Calculated properties

We ran GGA-PBEsol on an ultrathin sheet of FeMnBr₄ (fixed MnFeCl₄ cell) and found that its mean nearest-neighbor separation is 2.568 Å, its thickness between the outermost atoms is 3.176 Å and its avg. NN distance at the Br site (3 neighbors) is 2.582 Å.

We ran GGA-PBEsol on an ultrathin sheet of BiAgCl₄ (ε = +4% along the shortest lattice translation, zero transverse strain) and found that its mean nearest-neighbor separation is 2.709 Å, its thickness between the outermost atoms is 3.089 Å, its shortest Bi–X distance (X in the first shell) is 2.680 Å and its maximum first-shell Bi–neighbour separation r_max is 2.761 Å.

When Ga₂NAs (space group Pm) (fixed Ga₂NP cell) is calculated with GGA-PBEsol, the mean nearest-neighbor separation is 2.067 Å and the avg. NN distance at the As site (4 neighbors) is 2.330 Å.

When V₃Ti₃GeSi₂ (space group P-62m) (fixed Ti₃Co₃GeSi₂ cell) is calculated with GGA-PBE, the mean nearest-neighbor separation is 2.425 Å and the avg. NN distance at the V site (12 neighbors) is 2.645 Å.

When a sheet of WS2 (+1% biaxial strain in its plane) is calculated with GGA-PBE, the mean nearest-neighbor separation is 2.427 Å, the thickness between the outermost atoms is 3.124 Å, the shortest S–X distance (X in the first shell) is 2.427 Å and the maximum first-shell S–neighbour separation r_max is 2.427 Å.

We ran GGA-PBEsol on NiSi (space group Pmmn) (+2.4% uniaxial strain along [010], other dimensions held) and found that its mean nearest-neighbor separation is 2.339 Å, its shortest Ni–X distance (X in the first shell) is 2.339 Å and its maximum first-shell Ni–neighbour separation r_max is 2.674 Å.

We ran GGA-PBEsol on ZnGaInO₄ (space group R3m) (+3% uniaxial deformation along [0001], cell otherwise fixed) and found that its mean nearest-neighbor separation is 2.010 Å, its shortest In–X distance (X in the first shell) is 2.210 Å and its maximum first-shell In–neighbour separation r_max is 2.211 Å.

When Ti₃HfSi₈ (space group Imm2) (shear strain of +4.5% between the [001] and [010] directions) is calculated with GGA-PBE, the mean nearest-neighbor separation is 2.501 Å, the shortest Hf–X distance (X in the first shell) is 2.648 Å and the maximum first-shell Hf–neighbour separation r_max is 2.902 Å.

We ran GGA-PBEsol on Ta2MoCo9 (space group R3m) (+1.6% biaxial strain in the (0001) plane, other dimensions held) and found that its mean nearest-neighbor separation is 2.473 Å, its shortest Co–X distance (X in the first shell) is 2.415 Å and its maximum first-shell Co–neighbour separation r_max is 2.733 Å.

When Cu₄ScY₃ (space group Im-3m) (+3% biaxial strain in (001), no Poisson relaxation) is calculated with GGA-PBE, the mean nearest-neighbor separation is 3.030 Å, the shortest Y–X distance (X in the first shell) is 3.030 Å and the maximum first-shell Y–neighbour separation r_max is 3.030 Å.

We ran rev-vdW-DF2 on VWSe2Te2 (space group P-6m2) (on the lattice of TaWSe2Te2) and found that its mean nearest-neighbor separation is 2.638 Å and its avg. NN distance at the V site (6 neighbors) is 2.544 Å.

We ran r²SCAN on TaTiRu3Co3 (space group P4mm) (-3% biaxial strain in the (001) plane, other dimensions held) and found that its mean nearest-neighbor separation is 2.518 Å, its shortest Co–X distance (X in the first shell) is 2.493 Å and its maximum first-shell Co–neighbour separation r_max is 2.638 Å.

When NiCoPtAl3 (space group P4mm) (on the lattice of RhCoPtAl3) is calculated with GGA-PBE, the mean nearest-neighbor separation is 2.556 Å and the avg. NN distance at the Ni site (14 neighbors) is 2.737 Å.

We ran GGA-PBEsol on Fe₃RuC₄ (space group R3) (shear strain of +2.25% between the [11-20] and [1-100] directions) and found that its mean nearest-neighbor separation is 1.888 Å, its shortest C–X distance (X in the first shell) is 1.871 Å and its maximum first-shell C–neighbour separation r_max is 2.023 Å.

We ran GGA-PBE on SnRuSr₂O₆ (space group I4/m) (+1% biaxial strain in (100), no Poisson relaxation) (remark: not the ground state) and found that its mean nearest-neighbor separation is 2.145 Å, its shortest Ru–X distance (X in the first shell) is 1.997 Å and its maximum first-shell Ru–neighbour separation r_max is 2.051 Å.

When TiWS₂Se₂ (space group P3m1) (fixed WSnS₂Se₂ cell) is calculated with rev-vdW-DF2, the mean nearest-neighbor separation is 2.500 Å and the avg. NN distance at the Ti site (6 neighbors) is 2.515 Å.

When WMo2N3 (space group P-3m1) (+3% biaxial strain in the (0001) plane, other dimensions held) is calculated with GGA-PBEsol, the mean nearest-neighbor separation is 2.194 Å, the shortest N–X distance (X in the first shell) is 2.190 Å and the maximum first-shell N–neighbour separation r_max is 2.223 Å.

We ran r²SCAN on WMo (space group Cmme) (+3% biaxial strain in the (100) plane, other dimensions held) and found that its mean nearest-neighbor separation is 2.793 Å, its shortest Mo–X distance (X in the first shell) is 2.793 Å and its maximum first-shell Mo–neighbour separation r_max is 2.796 Å.

When YS (space group Fm-3m) (fixed YSe cell) is calculated with GGA-PBEsol, the mean nearest-neighbor separation is 2.842 Å and the avg. NN distance at the S site (6 neighbors) is 2.842 Å.

We ran r²SCAN on MoNb₂ZrN₄ (space group P3m1) (fixed ZrW₂MoN₄ cell) and found that its mean nearest-neighbor separation is 2.193 Å and its avg. NN distance at the Nb site (6 neighbors) is 2.203 Å.

We ran GGA-PBEsol on hcp Co (+3.6% biaxial strain in (0001), no Poisson relaxation) and found that its mean nearest-neighbor separation is 2.465 Å, its shortest Co–X distance (X in the first shell) is 2.465 Å and its maximum first-shell Co–neighbour separation r_max is 2.543 Å.

When FeZrSr₂O₆ (space group Fm-3m) is calculated with r²SCAN (remark: doubtful), the mean nearest-neighbor separation is 2.078 Å, the lattice parameter a is 7.882 Å and the avg. NN distance at the Zr site (6 neighbors) is 2.064 Å.

We ran GGA-PBE on an ultrathin sheet of Sc₂ZnS₄ and found that its mean nearest-neighbor separation is 2.397 Å, its thickness between the outermost atoms is 9.458 Å, its lattice parameter a is 3.880 Å and its mean first-shell distance at the Sc site is 2.551 Å.

We ran GGA-PBEsol on NiCoFe₂ (space group P4/mmm) (+2% biaxial strain in (001), no Poisson relaxation) and found that its mean nearest-neighbor separation is 2.460 Å, its shortest Co–X distance (X in the first shell) is 2.459 Å and its maximum first-shell Co–neighbour separation r_max is 2.927 Å.

We ran GGA-PBEsol on ZrCo₂Si₂ (space group I4/mmm) (shear strain of +1.5% between the [100] and [001] directions) and found that its mean nearest-neighbor separation is 2.342 Å, its shortest Si–X distance (X in the first shell) is 2.214 Å and its maximum first-shell Si–neighbour separation r_max is 2.343 Å.

We ran GGA-PBE on Ag₃AsSe₃ (space group R3c) (-3% biaxial strain in (0001), no Poisson relaxation) and found that its mean nearest-neighbor separation is 2.493 Å, its shortest Ag–X distance (X in the first shell) is 2.544 Å and its maximum first-shell Ag–neighbour separation r_max is 2.861 Å.

We ran GGA-PBEsol on Pd₂Co₅ (space group C2/m) (+3% biaxial strain in (100), no Poisson relaxation) and found that its mean nearest-neighbor separation is 2.491 Å, its shortest Co–X distance (X in the first shell) is 2.423 Å and its maximum first-shell Co–neighbour separation r_max is 2.883 Å.

When MoW₂Si₆ (space group C222) (+2.4% biaxial strain in (100), no Poisson relaxation) is calculated with GGA-PBEsol, the mean nearest-neighbor separation is 2.604 Å, the shortest Si–X distance (X in the first shell) is 2.598 Å and the maximum first-shell Si–neighbour separation r_max is 2.737 Å.

When alpha-CoSO₄ (+2.4% biaxial strain in (100), no Poisson relaxation) is calculated with r²SCAN, the mean nearest-neighbor separation is 1.564 Å, the shortest S–X distance (X in the first shell) is 1.462 Å and the maximum first-shell S–neighbour separation r_max is 1.499 Å.

We ran GGA-PBEsol on Rb2PNO6 (space group Pm) (on the lattice of K2PNO6) and found that its mean nearest-neighbor separation is 1.641 Å and its avg. NN distance at the Rb site (12 neighbors) is 3.019 Å.

When Tl (space group Fm-3m) (+3% shear strain between [001] and [110]) is calculated with GGA-PBEsol, the mean nearest-neighbor separation is 3.373 Å, the shortest Tl–X distance (X in the first shell) is 3.373 Å and the maximum first-shell Tl–neighbour separation r_max is 3.445 Å.

We ran GGA-PBEsol on AlInSb₂ (space group P3m1) (fixed GaAlSb₂ cell) and found that its mean nearest-neighbor separation is 2.635 Å and its avg. NN distance at the In site (4 neighbors) is 2.702 Å.